Computed values

| formula | symmetry | case | theory | EC − ED [eV] | acceptor level above the VBM [eV] | deepest defect level measured from the nearest band edge [eV] | formation energy of H_i⁺ at the VBM [eV] |
|---|---|---|---|---|---|---|---|
| BeSiAs2 | #4 | hydrogen in an interstitial position (H_i) | r2SCAN, against HSE06's band edges | 0.82 | 0.59 | 0.59 | 1.48 |